amorphous In-Ga-Zn oxide (In:Ga:Zn = 1:3:2), O atom (bonded to 1 In and 2 Ga; 3.04 Å from the defect) at interstitial H (charge -1; as H on metal; nearest metals In at 1.8 Å, Zn at 2.2 Å, Zn at 2.9 Å, Zn at 2.9 Å and Ga at 3.1 Å) by DFT-r2SCAN (remark: not checked against measurements; a learned potential made the glass; usually not the lowest form at this charge; includes a lasting rearrangement of the glass; without the cell's charged background, about 0.2 eV higher per unit of positive charge; with the core hole its sign may differ) => initial-state O 1s binding-energy shift (relative to its element's mean in the defect-free film) 0.39 eV, initial-state O 1s binding-energy shift (relative to the same atom without the defect) -0.10 eV
hydroxylated monoclinic ZrO2(-111), with 4.5 bridging OH per nm², reaction O-H* + MoCl5 → O-MoCl4* + HCl at a full inhibitor layer of bis(dimethylamino)dimethylsilane (bound by SiMe2(NMe2)2 + H* → SiC4H12N* + C2H7N; 2.3 per nm²), less one molecule per cell,, 1.33 nm² cell, gas at 10 Pa by transition-state theory on optB88-vdW//r2SCAN+rVV10 (remark: not checked against measurements; with estimated vibrations) => log10 of the net rate per site in s⁻¹, ignoring competing reactions (250 °C) -1.5, log10 of the net rate per site in s⁻¹, ignoring competing reactions (400 °C) 1.9, log10 of the net rate per site in s⁻¹, ignoring competing reactions (550 °C) 3.7
SiH4 adsorbed on GaAs(110) with one OH on each top Ga and one H on each top As, associative (non-dissociative) adsorption at 0.74 nm⁻² by r2SCAN+rVV10 (remark: not checked against measurements; the surface is metastable, as it has a lower form) => adsorption energy (negative if bound) -0.24 eV
process CH2(SiH3)2(g) + e⁻ → SiH3CH2SiH2⁺(g, rearranged) + H(g) + 2e⁻, parent molecule: 1,3-disilapropane by r2SCAN-D4//ωB97X-D3(BJ) (remark: not checked against measurements) => thermochemical threshold energy at 0 K 10.41 eV
amorphous In-Ga-Zn oxide (In:Ga:Zn = 3:1:1), O atom (bonded to 3 In and 1 Ga at 1.89 to 2.20 Å), defect-free, quenched sample 1 by DFT-r2SCAN (remark: such values missed their lab check; a learned potential made the glass) => quadrupole coupling C_Q of ¹⁷O -2.40 MHz, field-gradient asymmetry η 0.33
BN (No. 216), carbon-vacancy pair (C_N–V_N), charge state 0 by DFT-r2SCAN => Bader charge of B (one atom 1.0 Å from the defect's centre) 1.93 e, Bader charge of B (mean over 2 atoms 2.0 Å from the defect's centre) 2.10 e, Bader charge of B (mean over 2 atoms 2.1 Å from the defect's centre) 1.86 e, Bader charge of N (mean over 2 atoms 2.2 Å from the defect's centre) -2.21 e, Bader charge of B (one atom 2.7 Å from the defect's centre, the lower in value of 2 sorts there) 1.74 e, Bader charge of B (one atom 2.7 Å from the defect's centre, the higher in value of 2 sorts there) 2.09 e
CuAu-I ordered In0.5Ga0.5As (No. 115), diffusion of the P_As-V_As complex, an ordered alloy, path: the lowest for long-range travel within one plane, charge +1 by DFT-r2SCAN (remark: a rival form or path lies close; not checked against measurements) => lowest principal value of the saddle's elastic dipole less the ground state's orientation average (positive if it expands the crystal) 0.3 eV, middle principal value of the saddle's elastic dipole less the ground state's orientation average (positive if it expands the crystal) 1.4 eV, highest principal value of the saddle's elastic dipole less the ground state's orientation average (positive if it expands the crystal) 14.2 eV
the gas-phase dissociative electron attachment e⁻ + tBuBr → CH3CBr(CH2)CH3⁻ (as loosely held pieces) + H, parent molecule: tert-butyl bromide by CCSD(T)//ωB97X-D3(BJ) (remark: not checked against measurements) => thermochemical threshold energy at 0 K 0.90 eV